gaseous AlMe2(NiPr2) by PBE0-D3(BJ) => central-atom-to-ligand Al-C distance 1.959 Å, central-atom-to-ligand Al-N distance 1.788 Å, IAO net atomic charge on the central aluminum atom 1.11 e, QTAIM charge on the central Al 2.33 e